First-principles data

[harmonic transition-state theory on optB88-vdW//rev-vdW-DF2] COH* → CO* + H* on the Al-terminated Al3Ti(110) surface (remark: the same calculation in rev-vdW-DF2 missed its lab check on barriers): log10 of the forward rate constant in s⁻¹ (200 °C) = 7.0, log10 of the forward rate constant in s⁻¹ (300 °C) = 8.0, log10 of the forward rate constant in s⁻¹ (400 °C) = 8.7, log10 of the backward rate constant in s⁻¹ (300 °C, per site at unit coverages) = -0.2
[harmonic transition-state theory on r2SCAN+rVV10//rev-vdW-DF2] Ir(PF3)2* → Ir(PF3)* + PF3* on Ir(111) (remark: the same calculation in rev-vdW-DF2 missed its lab check on barriers; the saddle has no imaginary mode on a rigid slab): log10 of the forward rate constant in s⁻¹ (200 °C) = 8.4, log10 of the forward rate constant in s⁻¹ (300 °C) = 9.1, log10 of the forward rate constant in s⁻¹ (400 °C) = 9.6, log10 of the backward rate constant in s⁻¹ (300 °C, per site at unit coverages) = 8.7
[harmonic transition-state theory on r2SCAN+rVV10//rev-vdW-DF2] Langmuir–Hinshelwood reaction of Ta(NH2)Cl2* with H* yielding Ta(NH2)Cl* and HCl* on N-terminated epsilon-TaN(10-11) (remark: the same calculation in rev-vdW-DF2 missed its lab check on barriers; a much lower path may exist; the saddle is mainly another motion than the bond's breaking; a reactant or product has no intact minimum): log10 of the forward rate constant in s⁻¹ (200 °C, per site at unit coverages) = -21.4, log10 of the forward rate constant in s⁻¹ (300 °C, per site at unit coverages) = -15.1, log10 of the forward rate constant in s⁻¹ (400 °C, per site at unit coverages) = -10.7
[harmonic transition-state theory on optB88-vdW//rev-vdW-DF2] surface reaction CCC_ads → C2_ads + C_ads over Mo(321) (remark: the same calculation in rev-vdW-DF2 missed its lab check on barriers): log10 of the forward rate constant in s⁻¹ (200 °C) = 8.7, log10 of the forward rate constant in s⁻¹ (300 °C) = 9.5, log10 of the forward rate constant in s⁻¹ (400 °C) = 10.1, log10 of the backward rate constant in s⁻¹ (300 °C, per site at unit coverages) = 4.5
[harmonic transition-state theory on RPBE//rev-vdW-DF2] the reaction cyclo[C(CHCH3)CHCHCHCH]* → cyclo[C(CHCH2)CHCHCHCH]* + H* on Ru(10-11): log10 of the forward rate constant in s⁻¹ (200 °C) = 9.3, log10 of the forward rate constant in s⁻¹ (300 °C) = 9.9, log10 of the forward rate constant in s⁻¹ (400 °C) = 10.4, log10 of the backward rate constant in s⁻¹ (300 °C, per site at unit coverages) = 6.9, log10 of the reaction probability per collision from the gas (300 °C) = 0.0
[harmonic transition-state theory on r2SCAN+rVV10//rev-vdW-DF2] surface dissociation step CH2C* + * → CHC* + H* on Al/Rh-terminated RhAl(110) (remark: the same calculation in rev-vdW-DF2 missed its lab check on barriers): log10 of the forward rate constant in s⁻¹ (200 °C) = 5.6, log10 of the forward rate constant in s⁻¹ (300 °C) = 7.0, log10 of the forward rate constant in s⁻¹ (400 °C) = 7.9, log10 of the backward rate constant in s⁻¹ (300 °C, per site at unit coverages) = 3.6
[harmonic transition-state theory on RPBE//rev-vdW-DF2] reaction TiCpCl* → TiCl* + (Cp)* on Si-terminated C54-TiSi2(111) precovered with 8.8 Si per nm², periodic surface cell of 1.36 square nanometres (remark: the saddle is mainly another motion than the bond's breaking): log10 of the forward rate constant in s⁻¹ (200 °C) = 1.1, log10 of the forward rate constant in s⁻¹ (300 °C) = 3.3, log10 of the forward rate constant in s⁻¹ (400 °C) = 4.8, log10 of the backward rate constant in s⁻¹ (300 °C, per site at unit coverages) = 12.5
[harmonic transition-state theory on r2SCAN+rVV10//rev-vdW-DF2] the reaction CH2C* → CH2* + C* on Cu(111) (remark: the same calculation in rev-vdW-DF2 missed its lab check on barriers): log10 of the forward rate constant in s⁻¹ (200 °C) = -13.5, log10 of the forward rate constant in s⁻¹ (300 °C) = -9.0, log10 of the forward rate constant in s⁻¹ (400 °C) = -5.8, log10 of the backward rate constant in s⁻¹ (300 °C, per site at unit coverages) = 9.9
[harmonic transition-state theory on rev-vdW-DF2] reaction SiH2I2* → SiH2I* + I* on Si-terminated PtSi(011) (axes b < a < c) precovered with 6.3 Cl per nm², periodic surface cell of 1.58 square nanometres (remark: this method missed its lab check on clean surfaces' barriers; the surface itself rearranges; the barrier may be too high, as the path starts above the reactants' lowest state; the layer rearranges into a higher form than its reference, and a lower one may exist): log10 of the forward rate constant in s⁻¹ (200 °C) = -3.1, log10 of the forward rate constant in s⁻¹ (300 °C) = -0.6, log10 of the forward rate constant in s⁻¹ (400 °C) = 1.2, log10 of the backward rate constant in s⁻¹ (300 °C, per site at unit coverages) = 2.8
[harmonic transition-state theory on optB88-vdW//rev-vdW-DF2] the reaction SiH2(CH3)2* → SiH2CH3* + CH3* on Co(0001) (remark: the same calculation in rev-vdW-DF2 missed its lab check on barriers; the path may rise further; it probably has a faster way to split; only an estimate, as no saddle converged; further bonds break past the saddle): log10 of the forward rate constant in s⁻¹ (200 °C) = 11.5, log10 of the forward rate constant in s⁻¹ (300 °C) = 11.6, log10 of the forward rate constant in s⁻¹ (400 °C) = 11.7, log10 of the backward rate constant in s⁻¹ (300 °C, per site at unit coverages) = 2.0, log10 of the reaction probability per collision from the gas (300 °C) = -0.4
[harmonic transition-state theory on optB88-vdW//rev-vdW-DF2] CH3NH2* dissociation to CH3NH* + H* on Si-terminated IrSi(011) (cell axes ordered b < a < c) (remark: the same calculation in rev-vdW-DF2 missed its lab check on barriers): log10 of the forward rate constant in s⁻¹ (200 °C) = 6.5, log10 of the forward rate constant in s⁻¹ (300 °C) = 7.7, log10 of the forward rate constant in s⁻¹ (400 °C) = 8.5, log10 of the backward rate constant in s⁻¹ (300 °C, per site at unit coverages) = 6.5, log10 of the reaction probability per collision from the gas (300 °C) = 0.0
[harmonic transition-state theory on r2SCAN+rVV10//rev-vdW-DF2] surface reaction SiCl3N(C(CH3)(NCH(CH3)2))(CH(CH3)2)(ads) → SiCl2N(C(CH3)(NCH(CH3)2))(CH(CH3)2)(ads) + Cl(ads) on NiSi(111) with Ni/Si termination (remark: the same calculation in rev-vdW-DF2 missed its lab check on barriers; a lower, chelated state may have been missed): log10 of the forward rate constant in s⁻¹ (200 °C) = 6.3, log10 of the forward rate constant in s⁻¹ (300 °C) = 7.4, log10 of the forward rate constant in s⁻¹ (400 °C) = 8.1